First-principles data

With r²SCAN+rVV10, we obtain for wurtzite GaN co-doped with Sr (12.5% of cation sites) and Zr (12.5% of cation sites) (0 GPa, Ga36Sr6Zr6N48 quasirandom supercell, single configuration) an average bond length lav of Sr of 2.407 Å.